First-principles data

crystal	symmetry	system	method	specific surface energy [J m-2]
La3ZrSb5	P63/mcm	(10-10) surface	r2SCAN+rVV10	0.76